Calculated properties

Crystal	Symmetry	Functional	Shear modulus [GPa]	Elastic modulus [GPa]
CaHg2As2	P-3m1	r²SCAN	20	53
LiAgSn2F10·2H2O	P1	r²SCAN	13	32
orthorhombic V₃B₄	Immm, orthorhombic	r²SCAN	249	583
Ni2GeO4	Fd-3m	r²SCAN	89	233
Ta4N5	I4/m	r²SCAN	183	460
monoclinic Ti₃NbO₈	P2/m, monoclinic	r²SCAN	107	276
tetragonal Mo₃O₄	I4₁/amd, tetragonal	r²SCAN+U	45	122
hexagonal BaCu	P6₃/mmc, hexagonal	r²SCAN	7	19